Simulation summary

At the DFT (LDA) level, Sn₄TiS₄Se₆ (P3m1, no. 156) (remark: doubtful: the gap is so narrow that the bands may be inverted) shows an electron effective mass of 0.67 m₀. According to DFT-r2SCAN, Cs₂AuBr (P4/mmm, no. 123) has an electron effective mass of 0.35 m₀. At the DFT-r2SCAN level, InB3As2Sb2 (C2) (remark: doubtful: the gap is so narrow that the bands may be inverted) shows an electron effective mass of 0.16 m₀. According to DFT-PBEsol, ordered BaScAgTe₂.₅Se₀.₅ (Amm2, no. 38) has an electron effective mass of 0.59 m₀.